At the DFT-r2SCAN level, Zn9O8F2 (space group P-4m2) shows a formation energy of -1.75 eV atom⁻¹.

At the DFT-r2SCAN level, the (11-20) surface of HfMnAs2 (space group P3m1) shows a workfunction of 4.85 eV.